Simulation summary

AgCu2PS4 [Pmn21], +2.4% uniaxial strain along [010], other dimensions held
functional: DFT (PBEsol)
E(ε) − E(0): 3.714 meV atom⁻¹
tension-positive uniaxial stress: 2.729 GPa